Calculated properties

At the rev-vdW-DF2 level, HfSSe (P3m1) (-4.5% uniaxial strain along [0001], other dimensions held) shows an energy relative to the unstrained cell of 8.431 meV/atom and a uniaxial stress, positive in tension of -2.913 GPa.

At the PET-OMat-S (machine-learned potential) level, trigonal TaSi2C3 (P3m1) (-0.5% biaxial strain in the (0001) plane) shows an energy relative to the unstrained cell of 0.790 meV/atom and a mean in-plane stress, positive in tension of -2.226 GPa.

According to GGA-PBEsol, 2H-NbLiS2 (P63/mmc) (-2.4% uniaxial strain along [11-20]) has an energy relative to the unstrained cell of 5.585 meV/atom and a uniaxial stress, positive in tension of -4.746 GPa.

According to PET-OMAD-S (machine-learned potential), tetragonal Zr2Ba3O7 (I4/mmm) (+1.5% shear strain between [110] and [001]) has an energy relative to the unstrained cell of 0.616 meV/atom and a shear stress of 0.830 GPa.